Computed values

The reaction Si-Si + NH3 → Si-NH2 + H-Si of one molecule with one Si-Si bond in hydrogenated a-Si containing 10 atomic percent hydrogen (represented by H₁₂Si₁₀₈) (at one representative 2.37 Å bond, attacked Si coordinated to 4 Si, leaving Si coordinated to 4 Si at 90°, 96° and 116° to that bond) was studied in rev-vdW-DF2 on r2SCAN+rVV10 geometries (remark: barely checked against measurements; a learned potential made the glass; some cells of the glass have a lower form; probably about 0.2 eV too low, to judge by coupled cluster on molecules; the highest of 2 saddles), where its transition-state energy (relative to the free gas and the empty glass) equals 2.59 eV.

The reaction Mo(MeCp)(CO)2(NO) → O* + C8H7MoNO2* (Mo(MeCp)(CO)2(NO) = dicarbonyl(methylcyclopentadienyl)(nitrosyl)molybdenum) at a full inhibitor layer of acetic acid (bound by AcOH → C2H3O2* + ½ H2; 5.6 per nm²) on bare TiN(100) (1.78 nm² cell) was studied in rev-vdW-DF2//r2SCAN+rVV10 (remark: not checked against measurements; the top may be a constrained point on the way into the layer), where its transition-state energy (relative to the separated reactants) equals 3.57 eV and its shift of the transition-state energy by the inhibitor (inhibited less uninhibited surface, each at its best site) equals 5.33 eV.

Within HSE06, copper at an interstitial site adjacent to a nitrogen atom occupying an oxygen lattice site in α-quartz SiO₂ (charge +1, spin 1/2, about C1 symmetry, nucleus: O with 2 Si at 1.67 to 1.68 Å and 1 Cu at 1.93 Å, 1.93 Å from the atom with the most spin) is found to have a principal ¹⁷O hyperfine value (smallest in size) of -8.70 MHz, a principal ¹⁷O hyperfine value (middle in size) of -8.78 MHz, a principal ¹⁷O hyperfine value (largest in size) of -20.4 MHz and a core-polarization part of the isotropic ¹⁷O hyperfine coupling of 2.15 MHz.

Within r2SCAN + SOC, ScIr₃B in Pm3̄m, No. 221 (structure optimized with r2SCAN) is found to have a product ρλ of resistivity and mean free path (constant mean free path) of 14.0 ×10⁻¹⁶ Ω m².

Within ωB97X-D3(BJ), gaseous WCl5(AsH3)⁺ (singlet, cation of: (arsine)pentachlorotungsten) is found to have a zero-point energy of 0.906 eV.

A carbon atom occupying a zirconium lattice site in baddeleyite (ZrO₂) (neutral, C relaxed off the site, like an interstitial beside a vacancy, 1e20 defects/cm³, axes a < b < c) was studied in PBEsol (partly with r2SCAN force constants) + T-matrix and Boltzmann transport (remark: the same calculation in r2SCAN missed its lab check; the host's anharmonic force constants fit less well than usual), where its lattice thermal conductivity at 300 K (along a) equals 7.94 W/(m K), its lattice thermal conductivity at 300 K (along b) equals 9.20 W/(m K) and its lattice thermal conductivity at 300 K (perpendicular to a and b) equals 7.16 W/(m K).

A Zn atom (bonded to 4 O at 1.90 to 2.10 Å) in amorphous InGaZnO4 of low density (4.75 g/cm³) (defect-free, quenched sample 4) was studied in r2SCAN (remark: such values missed their lab check; a learned potential made the glass), where its quadrupole coupling C_Q of ⁶⁷Zn equals 16.1 MHz and its field-gradient asymmetry η equals 0.89.

Randomly placed Ti vacancies in TiSi₂ in Fddd, No. 70 (6.2 defects per 100 lattice sites, i.e. 19% of the Ti sublattice, static lattice, directionally averaged) was studied in PBEsol + Kubo-Greenwood (remark: not checked against measurements), where its residual resistivity equals 115 μΩ cm and its residual resistivity per defect concentration equals 19 μΩ cm per % of sites.

The reaction N-H* + Ru(EtCp)(dmpd) → N-Ru(EtCp)* + Hdmpd (Ru(EtCp)(dmpd) = (2,4-dimethylpentadienyl)(ethylcyclopentadienyl)ruthenium) at a full inhibitor layer of butanal (bound by butanal → C4H8O*; 0.9 per nm²) on amorphous Si₃N₄ with surface densities of 4.3 NH₂ and 4.3 NH per nm² (1.16 nm² supercell) was studied in optB88-vdW//r2SCAN+rVV10 (remark: not checked against measurements; from a constrained structure, not a true saddle; its edge-sharing tetrahedra may be unusually reactive; one patch of a glass that a learned potential made; the slab has a lower form), where its transition-state energy (relative to the separated reactants) equals 0.19 eV and its shift of the transition-state energy by the inhibitor (inhibited less uninhibited surface, each at its best site) equals 0.13 eV.

a free-standing (001) film of 6 cation layers cut from polar orthorhombic (Pca21) Hf0.5Zr0.5O2 (polar axis c, Hf and Zr in alternate planes, with 2 × (F⁻ added on the positive face and O replaced by F on the negative face) per 26 Å² cell, faces named by its polarization as cut) was studied in r2SCAN on r2SCAN+rVV10 geometries (remark: not checked against measurements), where its energy of the crystal that it was cut from relative to the bulk monoclinic (P21/c) phase equals 55.3 meV per cation.

Titanium at an interstitial site in m-HfO₂ (total magnetic moment 0 μB for q = +2 and 1 μB for q = +1) was studied in HISS + one-dimensional multiphonon theory with HSE06 coupling (remark: the spin is unsure; a lower electronic state was found; other routes probably dominate; depends on where the coupling is taken; such values missed their lab check badly, and real capture can be far faster), where its direct multiphonon capture cross-section at 300 K (electron capture at charge +2) equals 1.6e-19 cm².

Within optB88-vdW//rev-vdW-DF2, Pt(CH3C(O)CHC(CH2)O)(acac) adsorbed on Si-terminated PtSi(011) (axes b < a < c) (acac: acetylacetonate) (remark: the same calculation in rev-vdW-DF2 missed its lab check) is found to have a formation energy (against Pt(s), CH4(g), H2O(g) and H2(g)) of 7.61 eV.

butanal adsorbed on amorphous Al2O3 with 7.2 OH per nm² (adsorbed without dissociation, 0.90/nm²) was studied in r2SCAN+rVV10 (remark: one small patch, and a learned potential made the glass; the surface is metastable, as it has a lower form), where its net Bader charge on the adsorbate equals 0.00 e and its vacuum level shift on adsorption equals -0.87 eV.

Br⁻ formation from gaseous CrOBr₃ by electron-induced ion-pair dissociation, leaving CrOBr₂⁺ was studied in PBE0-D3(BJ)//ωB97X-D3(BJ) (remark: not checked against measurements), where its thermochemical threshold energy at 0 K equals 8.49 eV.

a stack of two identically oriented WS₂ monolayers with an interlayer registry halfway between AbA BcB and AbA CaC (under +2% biaxial strain, stacking listed bottom to top, anions in uppercase) was studied in rev-vdW-DF2 (remark: not checked against measurements; sensitive to the choice of valence shells), where its energy relative to AbA BcB stacking equals 16.56 meV per unit cell and its interlayer spacing between the facing atomic planes equals 3.141 Å.

Within DD-PBE0 on r2SCAN+rVV10 geometries, rutile-type TiO₂ with 1 Al on the Ti sublattice and 1 Cl on the O sublattice per 8-formula-unit cell (stress-free Cm structure, most stable atomic arrangement found) (remark: not checked against measurements) is found to have a calculated band gap of 3.48 eV.